With r²SCAN, we obtain for VB₃ (C2/m) a volume of 8 Å³ per atom.
Calculations on an Al_Ga center in CdGaSbTe (R3m) with the study of a defect (r2SCAN+rVV10, against HSE06's band edges) yield a defect's formation energy in mid-gap, under the growth that favours it of -0.08 eV.
With r²SCAN, we obtain for Hf₃Nb₃N (Fd-3m) a bulk modulus of 163 GPa.
Calculations on NaSrHfSbO6 (F-43m) with HSE yield a calculated band gap of 5.5 eV.
Calculations on a Co₅Ga(11-2) slab (C2/m) with RPBE yield an adsorption energy of O by RPBE of -0.009 eV.
With r2SCAN+rVV10, we obtain for Ge₃As₂P (C2/m) a bulk modulus of 35 GPa.
With r²SCAN, we obtain for the (201) surface of Ti8N5 (P-4m2) a surface energy of 2.2 J/m².
With r2SCAN+rVV10, we obtain for Ti₂Sn₃O₁₀ (Cmm2) a bulk modulus of 223 GPa.